Simulation summary

Calculations on ScZrAu4 [P4/mmm] with r2SCAN meta-GGA yield a unscreened plasma energy of free electrons of 3.42 eV, a least unscreened plasma energy over polarisations of 1.81 eV, a lowest plasmon of 11.71 eV, a sunlight absorbed by an opaque piece of 51 %, a daylight through a 10 nm film of 20 % and a width of hyperbolic range of 0.00 eV.
Calculations on the 99Ru Mössbauer spectrum of PdRuBr6 [C2/m] with r²SCAN+rVV10 yield an isomer shift against Ru metal (Ru) of -0.50 mm/s, a quadrupole coupling (Ru) of 0.58 mm/s, a field gradient Vzz (Ru) of 7.43 ×10²¹ V/m² and a field gradient's asymmetry (Ru) of 0.30.